| Compound | Case | Method | Remark | Si-O distance at the transition state (a bond that the reaction forms) [Å] | O-H distance at the transition state (a bond that the reaction forms) [Å] | O-H distance at the transition state (a bond that the reaction breaks) [Å] | Si-O distance at the transition state (a bond that the reaction breaks) [Å] |
|---|---|---|---|---|---|---|---|
| amorphous SiO2 with 4.1 OH per nm² | etch step (*O)2Si(OH)2 + HCOOH(g) → (*O)Si(OCHO)(OH)2 + *OH (HCOOH breaking the Si-O back bond; once the site has reacted with 1 H2O), at the Si that starts bonded to O at 1.61, O at 1.63, O at 1.63 and O at 1.63 Å, whose 1.63 Å bond breaks, 1.45 nm² cell | r2SCAN+rVV10 | one patch of a glass that a learned potential made; one site of one small amorphous model; the surface is metastable, as it has a lower form | 1.75 | 1.03 | 1.45 | 2.08 |